Calculated properties

## Ni2Al3 [P-3m1], dissolved Na, rich limits set by the pure elements or spontaneous vacancies, ignoring other compounds
optB86b-vdW on r2SCAN geometries results
remark: the same calculation in r2SCAN missed its lab check; this route is in doubt
equilibrium activation energy for diffusion by the Ni vacancy mechanism, relative to its most stable site (Ni-rich limit): 5.41 eV
equilibrium activation energy for diffusion by the Al vacancy mechanism, relative to its most stable site (Ni-rich limit): 2.52 eV
equilibrium activation energy for diffusion by the Ni vacancy mechanism, relative to its most stable site (Al-rich limit): 1.74 eV
equilibrium activation energy for diffusion by the Al vacancy mechanism, relative to its most stable site (Al-rich limit): 4.00 eV

## Ni3Si [Pm-3m, No. 221], solute Sn atoms, rich limits from the elemental reference phases or the onset of spontaneous vacancy formation, neglecting secondary compound phases
PBEsol on r2SCAN geometries results
remark: the same calculation in r2SCAN missed its lab check; this route is in doubt
equilibrium activation energy for diffusion by the Ni vacancy mechanism, relative to its most stable site (Ni-rich limit): 4.72 eV
equilibrium activation energy for diffusion by the Ni vacancy mechanism, relative to its most stable site (Si-rich limit): 1.72 eV

## Ni2Si [Pnma, No. 62], solute W atoms, rich limits from the elemental reference phases or the onset of spontaneous vacancy formation, neglecting secondary compound phases
r2SCAN results
remark: this method missed its lab check
equilibrium activation energy for diffusion by the Ni vacancy mechanism, relative to its most stable site (Ni-rich limit): 3.01 eV
equilibrium activation energy for diffusion by the Ni vacancy mechanism, relative to its most stable site (Si-rich limit): 2.02 eV

## NiSi [Pnma], dissolved Sc, rich limits set by the pure elements or spontaneous vacancies, ignoring other compounds
PBEsol on r2SCAN geometries results
remark: the same calculation in r2SCAN missed its lab check; this route is in doubt
equilibrium activation energy for diffusion by the Ni vacancy mechanism, relative to its most stable site (Ni-rich limit): 6.52 eV
equilibrium activation energy for diffusion by the Ni vacancy mechanism, relative to its most stable site (Si-rich limit): 2.98 eV

## NiSi2 [Fm-3m, No. 225], solute Cu atoms, rich limits from the elemental reference phases or the onset of spontaneous vacancy formation, neglecting secondary compound phases
r2SCAN results
remark: this method missed its lab check; this route is in doubt
equilibrium activation energy for diffusion by the Ni vacancy mechanism, relative to its most stable site (Ni-rich limit): 7.27 eV
equilibrium activation energy for diffusion by the Ni vacancy mechanism, relative to its most stable site (Si-rich limit): 6.42 eV

## NiAl [Pm-3m, No. 221], solute La atoms, rich limits from the elemental reference phases or the onset of spontaneous vacancy formation, neglecting secondary compound phases
r2SCAN results
remark: this method missed its lab check; may not be converged with the cell's size; this route is in doubt
equilibrium activation energy for diffusion by the Ni vacancy mechanism, relative to its most stable site (Ni-rich limit): 5.89 eV
equilibrium activation energy for diffusion by the Ni vacancy mechanism, relative to its most stable site (Al-rich limit): 2.72 eV